Calculated properties

| compound | symmetry | system | method | result |
|---|---|---|---|---|
| Cs2InBiCl6 | P4/mmm | +3% shear strain between [110] and [001] | DFT (PBEsol) | average nearest-neighbor distance ⟨dNN⟩ 2.928 Å; shortest Cl–X distance (X in the first shell) 2.708 Å; maximum distance from Cl to its first-shell neighbors 2.821 Å |
| In4Ga2P3As3 | Cm | +3% biaxial strain in the (001) plane, other dimensions held | DFT-LDA | average nearest-neighbor distance ⟨dNN⟩ 2.509 Å; shortest As–X distance (X in the first shell) 2.492 Å; maximum distance from As to its first-shell neighbors 2.641 Å |
| monoclinic BiAg2O3 | Pc, #7 | +2.25% [100]/[010] shear strain | DFT (r2SCAN) | average nearest-neighbor distance ⟨dNN⟩ 2.149 Å; shortest O–X distance (X in the first shell) 2.092 Å; maximum distance from O to its first-shell neighbors 2.346 Å |
| cubic ordered Ga0.75Al0.25N | P-43m, #215 | ε = +1% along [111], all other strain components zero | DFT (PBEsol) | average nearest-neighbor distance ⟨dNN⟩ 1.920 Å; shortest Ga–X distance (X in the first shell) 1.952 Å; maximum distance from Ga to its first-shell neighbors 1.959 Å |
| WS2 | - | sheet, +1.5% in-plane biaxial strain | DFT (r2SCAN) | average nearest-neighbor distance ⟨dNN⟩ 2.420 Å; out-of-plane distance between the outermost atoms 3.087 Å; shortest W–X distance (X in the first shell) 2.420 Å; maximum distance from W to its first-shell neighbors 2.420 Å |
| MnRh | Pm-3m | +2% biaxial strain in the (001) plane, other dimensions held | DFT (PBEsol) | average nearest-neighbor distance ⟨dNN⟩ 2.622 Å; shortest Rh–X distance (X in the first shell) 2.622 Å; maximum distance from Rh to its first-shell neighbors 2.622 Å |
| monoclinic ordered W0.25Mo0.75N | P2/m, #10 | ε = +3% along [010], all other strain components zero | DFT (PBE) | average nearest-neighbor distance ⟨dNN⟩ 2.190 Å; shortest W–X distance (X in the first shell) 2.182 Å; maximum distance from W to its first-shell neighbors 2.191 Å |
| TiZrS4 | P-6m2 | on the lattice of TiMoS4 | PBE+D3(BJ) | average nearest-neighbor distance ⟨dNN⟩ 2.448 Å; Zr-site bond length averaged over the 6 nearest neighbours 2.494 Å |
| trigonal ordered Sn0.125Si0.875C | P3m1, #156 | +6.75% [11-20]/[0001] shear strain | DFT (PBE) | average nearest-neighbor distance ⟨dNN⟩ 1.904 Å; shortest C–X distance (X in the first shell) 1.856 Å; maximum distance from C to its first-shell neighbors 2.069 Å |
| orthorhombic Nb2TaC3 | Immm, #71 | keeping the TaNb2N3 lattice | DFT (PBEsol) | average nearest-neighbor distance ⟨dNN⟩ 2.183 Å; C-site bond length averaged over the 6 nearest neighbours 2.191 Å |
| cubic GaAg2Li | Fm-3m, #225 | keeping the LiAg2Al lattice | DFT (PBEsol) | average nearest-neighbor distance ⟨dNN⟩ 2.706 Å; Ga-site bond length averaged over the 8 nearest neighbours 2.706 Å |
| Pb4S2SeTe | - | sheet | DFT (PBEsol) | average nearest-neighbor distance ⟨dNN⟩ 2.761 Å; out-of-plane distance between the outermost atoms 3.091 Å; a 4.307 Å; unit cell dimension b 8.731 Å; mean distance between the Pb site and its first-shell neighbors 2.852 Å |